Calculations on an O atom (bonded to 2 In and 1 Ga; 3.47 Å from the defect) at interstitial H (charge +1; as a hydroxyl; nearest metals Ga at 2.3 Å, Ga at 2.5 Å, In at 2.7 Å, In at 3.1 Å and In at 3.3 Å) in amorphous indium gallium oxide with an atomic In:Ga ratio of 2:1 with r2SCAN (remark: such values missed their lab check; a learned potential made the glass; includes a lasting rearrangement of the glass) yield a ¹⁷O C_Q of 5.44 MHz and a ηQ of 0.24.